{"formula": "CeGeAsO6", "sg": "P312, no. 149", "case": "(11-20) facet", "xc": "r2SCAN", "surface energy per unit area [J m⁻²]": 1.1}
{"formula": "Pt4Cu2ZnAl", "sg": "Cmmm, no. 65", "case": "(021) facet", "xc": "r2SCAN", "surface energy per unit area [J m⁻²]": 1.9}
{"formula": "ScNbRu2", "sg": "F-43m, no. 216", "case": "(100) facet", "xc": "r2SCAN", "surface energy per unit area [J m⁻²]": 1.4}
{"formula": "Ta4GeC3", "sg": "R-3m, no. 166", "case": "(01-15) facet", "xc": "r2SCAN", "surface energy per unit area [J m⁻²]": 2.2}
{"formula": "TlVCl3", "sg": "P63/mmc, no. 194", "case": "(10-10) facet", "xc": "r2SCAN+rVV10", "surface energy per unit area [J m⁻²]": 0.2}
{"formula": "Y5Rh4Ge10", "sg": "P4/mbm, no. 127", "case": "(110) facet, alternative termination", "xc": "r2SCAN", "surface energy per unit area [J m⁻²]": 1.4}
{"formula": "PbTaSbO6", "sg": "P312", "case": "(0001) surface", "xc": "r2SCAN", "surface energy per unit area [J m⁻²]": 0.3}
{"formula": "MgPd2As", "sg": "Pnma, no. 62", "case": "(110) facet", "xc": "r2SCAN", "surface energy per unit area [J m⁻²]": 1.0}
{"formula": "Be7Al2C2N4", "sg": "R-3c, no. 167", "case": "(11-20) facet", "xc": "r2SCAN", "surface energy per unit area [J m⁻²]": 1.9}
{"formula": "Pt4CdGa4Si3", "sg": "R3m, no. 160", "case": "(0001) facet", "xc": "r2SCAN", "surface energy per unit area [J m⁻²]": 0.9}
{"formula": "Mg2Ta2Mo3N8", "sg": "Cmcm", "case": "(102) surface", "xc": "r2SCAN", "remark": "may be polar", "surface energy per unit area [J m⁻²]": 2.5}
{"formula": "La4CrHfRu2O12", "sg": "P21/c", "case": "(001) surface", "xc": "r2SCAN", "remark": "may be polar", "surface energy per unit area [J m⁻²]": 1.7}
{"formula": "Fe8Ga", "sg": "R-3, no. 148", "case": "(0001) facet", "xc": "r2SCAN", "surface energy per unit area [J m⁻²]": 2.5}
{"formula": "Cs6NaPb5Br18", "sg": "P-1, no. 2", "case": "(232) facet", "xc": "r2SCAN+rVV10", "surface energy per unit area [J m⁻²]": 0.2}
{"formula": "Cd2Ta2O7", "sg": "Fd-3m", "case": "(111) surface", "xc": "r2SCAN+U", "surface energy per unit area [J m⁻²]": 1.4}
{"formula": "Y6Mg3O2N2H2Se6", "sg": "P-1, no. 2", "case": "(1-22) facet", "xc": "r2SCAN", "surface energy per unit area [J m⁻²]": 0.6}
{"formula": "LiZnBeAlS4", "sg": "I-4, no. 82", "case": "(101) facet", "xc": "r2SCAN", "remark": "may be polar", "surface energy per unit area [J m⁻²]": 0.9}
{"formula": "CuNi2Te2", "sg": "Pmm2, no. 25", "case": "(001) facet, treated as non-magnetic", "xc": "r2SCAN", "surface energy per unit area [J m⁻²]": 0.3}
{"formula": "Zn2NiO4", "sg": "P4122, no. 91", "case": "(110) facet, treated as non-magnetic", "xc": "r2SCAN", "surface energy per unit area [J m⁻²]": 1.4}
{"formula": "Mg38TeSe31S6", "sg": "P-6", "case": "(11-20) surface", "xc": "r2SCAN", "surface energy per unit area [J m⁻²]": 0.7}
{"formula": "Tl7Sc9O24", "sg": "P-1", "case": "(-311) surface", "xc": "r2SCAN", "surface energy per unit area [J m⁻²]": 0.9}
{"formula": "Ru3OsGeSi3", "sg": "P21, no. 4", "case": "(201) facet", "xc": "r2SCAN", "surface energy per unit area [J m⁻²]": 2.2}
{"formula": "Li4ZnTeO6", "sg": "Fdd2", "case": "(001) surface", "xc": "r2SCAN", "remark": "may be polar", "surface energy per unit area [J m⁻²]": 1.2}
{"formula": "LiGaSe2", "sg": "P3m1", "case": "(0001) surface", "xc": "r2SCAN+rVV10", "remark": "may be polar", "surface energy per unit area [J m⁻²]": 0.2}
{"formula": "BaCa4S5", "sg": "I4/mmm, no. 139", "case": "(110) facet", "xc": "r2SCAN", "surface energy per unit area [J m⁻²]": 0.4}
{"formula": "LaTaC2", "sg": "Pnma, no. 62", "case": "(101) facet", "xc": "r2SCAN", "surface energy per unit area [J m⁻²]": 1.2}
{"formula": "Sr(HF2)2", "sg": "Fddd", "case": "(111) surface", "xc": "r2SCAN", "surface energy per unit area [J m⁻²]": 0.4}
{"formula": "Zn23GaCr7TaN32", "sg": "Cm, no. 8", "case": "(100) facet, treated as non-magnetic", "xc": "r2SCAN", "surface energy per unit area [J m⁻²]": 1.4}
{"formula": "CsPa3O8", "sg": "R-3m, no. 166", "case": "(0001) facet", "xc": "r2SCAN+rVV10", "remark": "may be polar", "surface energy per unit area [J m⁻²]": 1.7}
{"formula": "HgZn4BeTe6", "sg": "P-421m, no. 113", "case": "(103) facet", "xc": "r2SCAN+rVV10", "surface energy per unit area [J m⁻²]": 0.4}
{"formula": "Pd2W2Mo3N3", "sg": "P3m1, no. 156", "case": "(0001) facet", "xc": "r2SCAN", "surface energy per unit area [J m⁻²]": 1.6}
{"formula": "MgRe2Al", "sg": "P4mm, no. 99", "case": "(001) facet", "xc": "PBEsol", "surface energy per unit area [J m⁻²]": 1.1}